DFT results

orthorhombic C1 Sn1 (Pnnm), (001) surface, film 7.1 angstroms in thickness by DFT (PBE) -> work function Φ 4.4 eV
IrPtGeSi (Pmc21), (010) surface, 12.2 Å film by DFT-LDA -> work function Φ 5.0 eV
tetragonal Ag1 Ba1 Ni1 P2 (I-4m2), (100) surface, film 6.2 angstroms in thickness by DFT (PBEsol) -> work function Φ 3.3 eV
Hg1 Na1, (001) surface slab, thickness ≈ 8 Å, Pb substituted for the outermost Hg by DFT-LDA -> work function Φ 3.6 eV
monoclinic As2 W1 (C2/m), (100) surface, film 4.0 angstroms in thickness by DFT (PBE) -> work function Φ 4.5 eV
CaZrAl2Pb2 (I4mm), (100) surface, 6.4 Å film by DFT-LDA -> work function Φ 3.9 eV
tetragonal As2 Ca1 Co2 (I4/mmm), (101) surface, film 11.0 angstroms in thickness by r2SCAN meta-GGA (remark: doubtful) -> work function Φ 4.5 eV
B2 ScAg, (110) surface, film 14.6 angstroms in thickness by DFT (PBE) -> work function Φ 3.6 eV
orthorhombic Ni1 Pt1 Si2 (Pmn21), (010) surface, film 5.4 angstroms in thickness by DFT (PBE) -> work function Φ 5.0 eV
monoclinic Mo2 Ta2 W1 (Cm), (010) surface, film 9.1 angstroms in thickness by DFT (PBE) -> work function Φ 4.6 eV
S1 Ti1, (10-10) surface slab, film thickness ~8 Å by r2SCAN meta-GGA -> work function Φ 3.9 eV
orthorhombic Sn2 V1 (Fddd), (010) surface, film 4.7 angstroms in thickness by r2SCAN meta-GGA -> work function Φ 4.1 eV
S1 Se1 Ti1, phosphorus substituting for sulfur (P_S) in a sheet, 1 in every 12 substituted by DFT (PBEsol) -> work function Φ 5.6 eV
hexagonal Si2 Ti1 W1 (P-6m2), (010) surface, film 4.5 angstroms in thickness by DFT (PBE) -> work function Φ 3.8 eV
IrO2 (Pa-3), (110) surface, 6.9 Å film by r2SCAN+D3(BJ)-ATM -> work function Φ 5.3 eV
Pt2GeSi (Pmc21), (010) surface, 18.0 Å film by DFT (PBE) -> work function Φ 4.5 eV